DFT results

Task: estimate the r2SCAN result for Y₇Zn₂Te₂ [Imm2].
Answer: net spin moment 0.1 μB/atom

Q: What does r2SCAN give for Ba₈SrAu₅ [C2/m]?
A: The net spin moment is 0.0 μB/atom.

Q: What does r2SCAN give for MnWN2 [Pbcm]?
A: The net spin moment is 0.0 μB/atom.

Q: What does r2SCAN+rVV10 give for TaV₂Se₂S₄ [P3m1]?
A: The net spin moment is 0.1 μB/atom.

Task: estimate the r2SCAN result for Y2TaNbSi2 [P-4m2].
Answer: net spin moment 0.2 μB/atom

Task: estimate the r2SCAN+rVV10 result for MnSn₂Te₄ [C2/m].
Answer: net spin moment 0.0 μB/atom

Task: estimate the r2SCAN result for Sc₃Zr₃In₂ [Pmmm].
Answer: net spin moment 0.0 μB/atom

Task: estimate the r2SCAN+rVV10 result for FrCuPaS₃ [Cmcm].
Answer: net spin moment 0.0 μB/atom

Q: What does r2SCAN give for Rb₂Mg₃ScF₁₂ [R3̄m]?
A: The net spin moment is 0.1 μB/atom.

Task: estimate the r2SCAN result for U₄Ru₇As₆ [Im3̄m].
Answer: net spin moment 0.0 μB/atom

Q: What does r2SCAN give for PuRhH₄ [Cmcm]?
A: The net spin moment is 0.9 μB/atom.

Task: estimate the r2SCAN result for Ti3Mn2Ru [P4/mmm].
Answer: net spin moment 0.3 μB/atom

Q: What does r2SCAN give for FeZn₂Ga [I4/mmm]?
A: The net spin moment is 0.0 μB/atom.

Q: What does r2SCAN+U+rVV10 give for Cs₂TlCrI₆ [Fm3̄m]?
A: The net spin moment is 0.0 μB/atom.

Task: estimate the r2SCAN result for Bi₆TcO₁₂ [P1̄].
Answer: net spin moment 0.0 μB/atom

Q: What does r2SCAN give for La₆Ni₂N [P2₁/c]?
A: The net spin moment is 0.0 μB/atom.